| compound | symmetry | case | theory | remark | result |
|---|---|---|---|---|---|
| beta-Sn | I41/amd | -2% biaxial strain in the (001) plane | GFN1-xTB (tight binding) | - | lowest q = 0 optical phonon frequency ν_opt (minus sign if imaginary) -52.87 cm⁻¹ |
| orthorhombic Co1 Sc1 Si1 | Pnma, no. 62 | - | rSCAN | - | calculated band-gap energy 0.00 eV |
| monoclinic Fe2 O1 Ti4 | C2/m, no. 12 | +1.5% (001) biaxial strain | PBEsol | doubtful | calculated band-gap energy 0.00 eV |
| orthorhombic Cu1 Mg1 P1 | Pnma, no. 62 | +1% (100) biaxial strain | SevenNet-l3i5 (machine-learned potential) | - | strain energy Es 1.582 meV per atom; average in-plane stress (σxx + σyy)/2 (tensile > 0) 1.666 GPa |